{"formula": "MoSe4Ta", "sg": "P-6m2", "xc": "vdW-DF-cx", "formation energy [eV/atom]": -0.74}
{"formula": "Si7Ge", "sg": "P-43m", "xc": "GW (G0W0@PBE)", "calculated band-gap energy [eV]": 0.91}